First-principles data

formula & symmetry & theory & formation energy [eV/atom] \\
\hline
LiMo3O8 & C2/m & r2SCAN+U & -2.03 \\
Ca(N2H4)2(BH4)2 & C2/m & r2SCAN+rVV10 & -0.30 \\
HgMnBr5 & P-1 & r2SCAN+U+rVV10 & -0.69 \\
K2SiS4 & C2/m & r2SCAN+rVV10 & -1.12 \\